According to DFT (PBE), LiCo6B4 (P-6m2) (at the lattice parameters of LiCo6P4) has a spin polarization near the Fermi level of -57.19 % and a max. atomic spin moment ms of 1.267 Bohr magnetons.

At the r2SCAN meta-GGA level, V2Co3Cu3 (C2/m) shows a calculated band gap of 0.00 eV.

At the HSE06+D3(BJ) level, PbGeC2 (P-4m2) (at the lattice parameters of PbSiC2) shows a calculated band gap of 1.81 eV.

According to r²SCAN+rVV10, Pt4SiGe3 (R3) has a Fermi-level density of states of 0.210 states/eV per atom.

At the r2SCAN meta-GGA level, Cd3ZnSe2Te2 (P3m1) shows an electron effective mass of 0.10 m0.

At the r²SCAN+rVV10 level, NbSnS4 (P-3m1) shows an electronic density of states near the Fermi level (within about 0.2 eV) of 0.374 states/eV per atom, a Hill-averaged shear modulus GH of 27.02 GPa, a Hill-averaged Young's modulus of 66.50 GPa, an elastic tensor component C11 of 151.0 GPa, an elastic tensor component C12 of 39.00 GPa and an elastic tensor component C13 of 11.83 GPa.

At the vdW-DF-C09 level, Co2Ag2In3Al3 (Pm) (biaxial ε∥ = -1.5%, (001) plane) shows an average in-plane stress (tensile positive) of -2.160 GPa.

At the DFT-LDA level, ZnAl2P2I2 (R3m) (at 2 GPa) shows a volume of 24.0 Å^3/atom.